tetragonal Ca<sub>2</sub>MgPN (P4/mmm) by DFT (r2SCAN) → band gap pressure coefficient 5.9 meV/GPa, calculated hydrostatic deformation potential of the gap (dE_g/dlnV) -0.45 eV, calculated volume deformation potential of the minimum direct band gap -0.45 eV, bulk modulus of elasticity 76.4 GPa
triclinic Sm(NH<sub>2</sub>SO<sub>3</sub>)<sub>3</sub>·H<sub>2</sub>O (P-1) by r2SCAN+rVV10 (remark: 4f levels left out) → band gap pressure coefficient 11.8 meV/GPa, calculated hydrostatic deformation potential of the gap (dE_g/dlnV) -0.36 eV, calculated volume deformation potential of the minimum direct band gap -0.49 eV, bulk modulus of elasticity 30.8 GPa